Calculated properties

formula & case & functional & remark & ¹¹⁵In nuclear quadrupole coupling constant (C_Q) [MHz] & quadrupolar asymmetry \\
\hline
a-InGaZnO$_{4}$ (low density, 5.24 g/cc) & In atom (bonded to 5 O at 2.09 to 2.21 Å), defect-free, quenched sample 5 & r2SCAN meta-GGA & such values missed their lab check, which had only other elements; a learned potential made the glass & 184 & 0.76 \\